First-principles data

Formula	Symmetry	Method	Shortest interatomic distance [Å]
monoclinic Te4 V1 Zr2	C2/m	r2SCAN	2.794
monoclinic Pt3 Ti2 Zn1	C2/m	r2SCAN	2.713